1. Pu$_2$O$_5$ in No. 15: r²SCAN DOS effective mass m$_d$* of the conduction band 6.5 mₑ, 300 K effective density of conduction-band states N$_C$ 4.1e+20 cm⁻³, splitting between the lowest CB and the next like-spin CB 0.02 eV, E$_{CBM}$(opposite spin) − E$_{CBM}$ 1.03 eV, effective mass of a hole (m*$_h$) 1.6 mₑ, valence-band density-of-states effective mass 1.1 mₑ
2. K$_2$TlMoF$_6$ in No. 14: r2SCAN+U DOS effective mass m$_d$* of the conduction band 0.80 mₑ, 300 K effective density of conduction-band states N$_C$ 1.8e+19 cm⁻³, splitting between the lowest CB and the next like-spin CB 0.00 eV, E$_{CBM}$(opposite spin) − E$_{CBM}$ 0.13 eV, effective mass of a hole (m*$_h$) 6.0 mₑ, valence-band density-of-states effective mass 4.1 mₑ
3. La$_2$Se$_3$ in No. 62: r2SCAN+rVV10 DOS effective mass m$_d$* of the conduction band 0.56 mₑ, 300 K effective density of conduction-band states N$_C$ 1.1e+19 cm⁻³, energy separation to the next conduction band 0.57 eV, effective mass of a hole (m*$_h$) 0.80 mₑ, valence-band density-of-states effective mass 0.90 mₑ, N$_v$ at room temperature 2.1e+19 cm⁻³
4. Co$_4$B$_2$S$_6$O$_{25}$ in No. 2: r2SCAN+U DOS effective mass m$_d$* of the conduction band 19 mₑ, 300 K effective density of conduction-band states N$_C$ 2e+21 cm⁻³, splitting between the lowest CB and the next like-spin CB 0.03 eV, E$_{CBM}$(opposite spin) − E$_{CBM}$ 0.09 eV, effective mass of a hole (m*$_h$) 17 mₑ, valence-band density-of-states effective mass 9.1 mₑ
5. Cs2SnTeS2 in C2/m: r2SCAN+rVV10 DOS effective mass m$_d$* of the conduction band 0.72 mₑ, 300 K effective density of conduction-band states N$_C$ 1.5e+19 cm⁻³, energy separation to the next conduction band 0.30 eV, effective mass of a hole (m*$_h$) 1.2 mₑ, valence-band density-of-states effective mass 1.6 mₑ, N$_v$ at room temperature 4.9e+19 cm⁻³
6. C8H3BrS3 in P21/c: r2SCAN+rVV10 DOS effective mass m$_d$* of the conduction band 5.2 mₑ, 300 K effective density of conduction-band states N$_C$ 3e+20 cm⁻³, energy separation to the next conduction band 0.00 eV, effective mass of a hole (m*$_h$) 6.4 mₑ, valence-band density-of-states effective mass 6.8 mₑ, N$_v$ at room temperature 4.4e+20 cm⁻³
7. (N$_2$H$_6$)(AsF$_3$)F$_2$ in No. 40: r2SCAN+rVV10 DOS effective mass m$_d$* of the conduction band 1.7 mₑ, 300 K effective density of conduction-band states N$_C$ 5.4e+19 cm⁻³, energy separation to the next conduction band 0.00 eV, effective mass of a hole (m*$_h$) 4.9 mₑ, valence-band density-of-states effective mass 7.2 mₑ, N$_v$ at room temperature 4.8e+20 cm⁻³
8. Ag$_2$BeSnS$_4$ in No. 82: r²SCAN DOS effective mass m$_d$* of the conduction band 0.22 mₑ, 300 K effective density of conduction-band states N$_C$ 2.6e+18 cm⁻³, energy separation to the next conduction band 1.51 eV, effective mass of a hole (m*$_h$) 1.3 mₑ, valence-band density-of-states effective mass 2.5 mₑ, N$_v$ at room temperature 9.8e+19 cm⁻³
9. Cs2TaCl6 in Fm-3m: r2SCAN+rVV10 DOS effective mass m$_d$* of the conduction band 3.8 mₑ, 300 K effective density of conduction-band states N$_C$ 1.8e+20 cm⁻³, splitting between the lowest CB and the next like-spin CB 0.00 eV, E$_{CBM}$(opposite spin) − E$_{CBM}$ 0.39 eV, effective mass of a hole (m*$_h$) 8.3 mₑ, valence-band density-of-states effective mass 10 mₑ
10. C$_{24}$H$_{12}$B$_2$N$_4$O$_4$ in No. 2: r2SCAN+rVV10 DOS effective mass m$_d$* of the conduction band 5.9 mₑ, 300 K effective density of conduction-band states N$_C$ 3.6e+20 cm⁻³, energy separation to the next conduction band 2.75 eV, effective mass of a hole (m*$_h$) 14 mₑ, valence-band density-of-states effective mass 12 mₑ, N$_v$ at room temperature 1.1e+21 cm⁻³
11. RbBa$_4$Sb$_3$O in No. 140: r2SCAN+rVV10 DOS effective mass m$_d$* of the conduction band 6.3 mₑ, 300 K effective density of conduction-band states N$_C$ 3.9e+20 cm⁻³, energy separation to the next conduction band 0.00 eV, effective mass of a hole (m*$_h$) 1.1 mₑ, valence-band density-of-states effective mass 1.7 mₑ, N$_v$ at room temperature 5.7e+19 cm⁻³
12. C$_{14}$H$_{12}$ClN$_5$ in No. 2: r2SCAN+rVV10 DOS effective mass m$_d$* of the conduction band 9.7 mₑ, 300 K effective density of conduction-band states N$_C$ 7.6e+20 cm⁻³, energy separation to the next conduction band 0.01 eV, effective mass of a hole (m*$_h$) 21 mₑ, valence-band density-of-states effective mass 11 mₑ, N$_v$ at room temperature 9.5e+20 cm⁻³
13. BaLaGaSe4 in P21/m: r2SCAN+rVV10 DOS effective mass m$_d$* of the conduction band 0.60 mₑ, 300 K effective density of conduction-band states N$_C$ 1.2e+19 cm⁻³, energy separation to the next conduction band 0.84 eV, effective mass of a hole (m*$_h$) 0.55 mₑ, valence-band density-of-states effective mass 1.1 mₑ, N$_v$ at room temperature 2.8e+19 cm⁻³
14. RbAlW$_2$O$_8$ in No. 164: r²SCAN DOS effective mass m$_d$* of the conduction band 12 mₑ, 300 K effective density of conduction-band states N$_C$ 1e+21 cm⁻³, energy separation to the next conduction band 0.00 eV, effective mass of a hole (m*$_h$) 3.0 mₑ, valence-band density-of-states effective mass 9.1 mₑ, N$_v$ at room temperature 6.9e+20 cm⁻³
15. CsH$_2$AsO$_4$ in No. 43: r²SCAN DOS effective mass m$_d$* of the conduction band 0.51 mₑ, 300 K effective density of conduction-band states N$_C$ 9.2e+18 cm⁻³, energy separation to the next conduction band 2.14 eV, effective mass of a hole (m*$_h$) 13 mₑ, valence-band density-of-states effective mass 10 mₑ, N$_v$ at room temperature 7.9e+20 cm⁻³
16. Lu$_{11}$Y$_5$O$_{24}$ in No. 1: r²SCAN DOS effective mass m$_d$* of the conduction band 0.48 mₑ, 300 K effective density of conduction-band states N$_C$ 8.3e+18 cm⁻³, energy separation to the next conduction band 0.75 eV, effective mass of a hole (m*$_h$) 4.8 mₑ, valence-band density-of-states effective mass 6.4 mₑ, N$_v$ at room temperature 4.1e+20 cm⁻³
17. PbAuF4 in P-1: r2SCAN+rVV10 DOS effective mass m$_d$* of the conduction band 4.5 mₑ, 300 K effective density of conduction-band states N$_C$ 2.4e+20 cm⁻³, energy separation to the next conduction band 2.05 eV, effective mass of a hole (m*$_h$) 2.1 mₑ, valence-band density-of-states effective mass 2.4 mₑ, N$_v$ at room temperature 9.5e+19 cm⁻³
18. LaGaPo$_2$ in No. 166: r2SCAN+rVV10 DOS effective mass m$_d$* of the conduction band 1.4 mₑ, 300 K effective density of conduction-band states N$_C$ 4e+19 cm⁻³, energy separation to the next conduction band 0.78 eV, effective mass of a hole (m*$_h$) 0.23 mₑ, valence-band density-of-states effective mass 0.22 mₑ, N$_v$ at room temperature 2.5e+18 cm⁻³
19. CaSeO$_3$ in No. 14: r²SCAN DOS effective mass m$_d$* of the conduction band 2.6 mₑ, 300 K effective density of conduction-band states N$_C$ 1.1e+20 cm⁻³, energy separation to the next conduction band 0.08 eV, effective mass of a hole (m*$_h$) 4.6 mₑ, valence-band density-of-states effective mass 8.8 mₑ, N$_v$ at room temperature 6.6e+20 cm⁻³
20. NaTl$_2$InI$_4$ in No. 10: r2SCAN+rVV10 DOS effective mass m$_d$* of the conduction band 0.34 mₑ, 300 K effective density of conduction-band states N$_C$ 5e+18 cm⁻³, energy separation to the next conduction band 0.06 eV, effective mass of a hole (m*$_h$) 0.30 mₑ, valence-band density-of-states effective mass 0.30 mₑ, N$_v$ at room temperature 4.1e+18 cm⁻³
21. KNdW$_2$O$_8$ in No. 12: r²SCAN DOS effective mass m$_d$* of the conduction band 4.1 mₑ, 300 K effective density of conduction-band states N$_C$ 2.1e+20 cm⁻³, energy separation to the next conduction band 0.00 eV, effective mass of a hole (m*$_h$) 5.6 mₑ, valence-band density-of-states effective mass 7.6 mₑ, N$_v$ at room temperature 5.3e+20 cm⁻³
22. FrK2VO4 in I-42m: r2SCAN+U DOS effective mass m$_d$* of the conduction band 2.9 mₑ, 300 K effective density of conduction-band states N$_C$ 1.3e+20 cm⁻³, energy separation to the next conduction band 0.03 eV, effective mass of a hole (m*$_h$) 4.3 mₑ, valence-band density-of-states effective mass 6.7 mₑ, N$_v$ at room temperature 4.4e+20 cm⁻³
23. RhRuTaO6 in P42nm: r²SCAN DOS effective mass m$_d$* of the conduction band 10 mₑ, 300 K effective density of conduction-band states N$_C$ 8.5e+20 cm⁻³, splitting between the lowest CB and the next like-spin CB 0.00 eV, effective mass of a hole (m*$_h$) 3.3 mₑ, valence-band density-of-states effective mass 3.6 mₑ, N$_v$ at room temperature 1.7e+20 cm⁻³
24. CaGd$_2$B$_{10}$O$_{19}$ in No. 5: r²SCAN DOS effective mass m$_d$* of the conduction band 48 mₑ, 300 K effective density of conduction-band states N$_C$ 8.3e+21 cm⁻³, splitting between the lowest CB and the next like-spin CB 0.00 eV, E$_{CBM}$(opposite spin) − E$_{CBM}$ 2.10 eV, effective mass of a hole (m*$_h$) 26 mₑ, valence-band density-of-states effective mass 11 mₑ